Calculated properties

[RPBE] single W adatom on Ta(110) with 0.25 ML Au substituted into the top layer (remark: the same calculation in r2SCAN+rVV10 missed its lab check on metal adatoms; the added element's arrangement is assumed): Ead, free-atom reference (negative for exothermic adsorption) = -5.645 eV
[TASK on r2SCAN geometries] rutile GeO2 (P42/mnm) containing 2.2×10²¹ cm⁻³ substitutional Cl on O sites (3.12% site fraction), periodic array of neutral dopants, at the undoped r2SCAN lattice, no spin-orbit coupling (remark: not checked against measurements): EF − EC (undoped host with the same number of electrons in jellium) = 1.501 eV
[rev-vdW-DF2] the reaction SiH3N(CH3)2* → N(CH3)2* + SiH3* on Si-terminated PtSi(011) (axes b < a < c) precovered with 3.8 CH2CHCH2 per nm², 1.58 nm² cell (remark: this method missed its lab check on clean surfaces' barriers; it binds differently on the clean surface): ΔΔE_TS (covered − clean, each vs. gas phase) = 0.84 eV
[HSE06] rutile titanium(IV) oxide, point defect Ni_Ti, net spin 1 μB at charge -1 and 2 μB at charge -2 (remark: depends on the cell's size): (−1/−2) defect level above the top of the valence band = 0.82 eV, (−1/−2) defect level below the bottom of the conduction band = 2.60 eV